intermetallic Co5Ga [C2/m] by r²SCAN -> D(E) averaged from about 0.4 eV below to about 0.4 eV above E_F 0.734 states/eV per atom, spin polarization near E_F -61.45 %, max. atomic spin moment m_s 1.862 Bohr magnetons
intermetallic NbWCo4 [P-3m1], Pd replacing Co (Pd_{Co}) (site 1 of 3), 1 out of 24 by HISS -> D(E) averaged from about 0.4 eV below to about 0.4 eV above E_F 0.588 states/eV per atom